{"compound": "HfZrN2I2", "system": "sheet", "method": "PBE0@PBE", "calculated band gap [eV]": 2.6}